{"formula": "Zn5TeSe4", "sg": "I-4m2", "case": "neutral Te vacancy, Te-rich", "xc": "r2SCAN meta-GGA", "unrelaxed formation energy [eV]": 4.12, "change of net moment [μB]": 0.0}
{"formula": "Ca₄MgAu", "sg": "F-43m, No. 216", "case": "point defect V_Au×, gold chemical potential at its upper limit", "xc": "r2SCAN meta-GGA", "unrelaxed formation energy [eV]": 2.16}
{"formula": "Cu₂P₇", "sg": "C2/m, No. 12", "case": "point defect V_Cu×, Wyckoff position 4i (0.38, 0, 0.21), Cu-rich limit", "xc": "r2SCAN meta-GGA", "unrelaxed formation energy [eV]": 1.31}
{"formula": "Gd3AlC", "sg": "Pm-3m", "case": "neutral Al vacancy, Al-rich", "xc": "r2SCAN meta-GGA", "unrelaxed formation energy [eV]": 2.80, "change of net moment [μB]": 0.7}
{"formula": "SrBiCuSe₃", "sg": "P2₁/m, No. 11", "case": "point defect V_Sr×, strontium chemical potential at its upper limit", "xc": "r2SCAN+rVV10", "unrelaxed formation energy [eV]": 4.43, "change of net moment [μB]": 0.0}
{"formula": "BaPdSi", "sg": "P2₁3, No. 198", "case": "point defect V_Ba×, barium chemical potential at its upper limit", "xc": "r2SCAN meta-GGA", "unrelaxed formation energy [eV]": 3.51, "change of net moment [μB]": 0.0}
{"formula": "ScCoB₄", "sg": "Pbam, No. 55", "case": "point defect V_B×, Wyckoff position 4h (0.11, 0.55, 0.5), in the B-rich limit", "xc": "r2SCAN meta-GGA", "unrelaxed formation energy [eV]": 1.82, "change of net moment [μB]": 0.0}
{"formula": "Y₂CdGe₂", "sg": "P4/mbm, No. 127", "case": "point defect V_Ge×, germanium chemical potential at its upper limit", "xc": "r2SCAN meta-GGA", "unrelaxed formation energy [eV]": 2.05}
{"formula": "Ti₄GeN₂", "sg": "Cmcm, No. 63", "case": "point defect V_N×, nitrogen chemical potential at its upper limit", "xc": "r2SCAN meta-GGA", "unrelaxed formation energy [eV]": 4.42, "change of net moment [μB]": 0.0}
{"formula": "YAl₇N₈", "sg": "Cm, No. 8", "case": "point defect V_Y×, yttrium chemical potential at its upper limit", "xc": "r2SCAN meta-GGA", "unrelaxed formation energy [eV]": 8.22, "change of net moment [μB]": 3}
{"formula": "La4Bi3", "sg": "I-43d", "case": "neutral Bi vacancy, Bi-rich", "xc": "r2SCAN+rVV10", "unrelaxed formation energy [eV]": 3.99, "change of net moment [μB]": 0.7}
{"formula": "Ca₅V₃O₁₂(O₂)", "sg": "P6₃/m, No. 176", "case": "point defect Va_V×, vanadium chemical potential at its upper limit", "xc": "r2SCAN meta-GGA", "remark": "Another defect let the crystal relax to a form that is 4 meV per atom lower, so the crystal may be unstable, though in a metal so small a gain may come from the sampling of k-points", "unrelaxed formation energy [eV]": 16.95, "change of net moment [μB]": -1}
{"formula": "ZrNi4Sn", "sg": "F-43m", "case": "neutral Ni vacancy, Ni-rich", "xc": "r2SCAN meta-GGA", "unrelaxed formation energy [eV]": 1.62, "change of net moment [μB]": 0.0}
{"formula": "Mg₂HgZn₂Se₅", "sg": "I-4m2, No. 119", "case": "point defect V_Se×, Wyckoff 4f, x = 0, y = 0.5, z = 0.06, selenium-rich growth conditions", "xc": "r2SCAN+rVV10", "unrelaxed formation energy [eV]": 3.79, "change of net moment [μB]": 0.0}
{"formula": "V₄SiC₂", "sg": "Cmcm, No. 63", "case": "point defect Va_C×, carbon chemical potential at its upper limit", "xc": "r2SCAN meta-GGA", "unrelaxed formation energy [eV]": 2.17, "change of net moment [μB]": 0.0}
{"formula": "Bi3O2S3", "sg": "I4/mmm", "case": "neutral Bi vacancy, site 4e at 0 0 0.21, Bi-rich", "xc": "r2SCAN+rVV10", "unrelaxed formation energy [eV]": 3.15}